Task: estimate the GLLB-SC result for MgCdHgZnSe4 (space group Pm).
Answer: me* 0.12 mₑ

Q: What does hybrid DFT (HSE06) give for Cu2MgGeSe4 (space group I-42m)?
A: The me* is 0.15 mₑ.

Task: estimate the hybrid DFT (HSE06) result for Al3Cu3NbTa (space group P4mm) (+1.5% biaxial strain parallel to (001)).
Answer: calculated band-gap energy 0.00 eV

Task: estimate the hybrid DFT (HSE06) result for NaAg4Cl5 (space group I4/mmm) (+1.5% uniaxial strain along [001]).
Answer: calculated minimum direct band gap 3.942 eV, energy difference ΔE with respect to the unstrained lattice 0.449 meV/atom and uniaxial stress σ (positive in tension) 0.428 GPa